DFT results

Compound	Case	Method	Ge–O_LG distance (LG: leaving group) [Å]	Imaginary frequency magnitude [cm-1]
the second transition state in the aqueous cleavage of the Ge-O bond of Ge(OH)3-OGe(OH)3 (a cluster model of GeO2) by OH⁻	no further explicit waters, etchant at 1 mol/L, associative path; at this point: Ge-O breaks	B3LYP-D4/C-PCM	2.573	94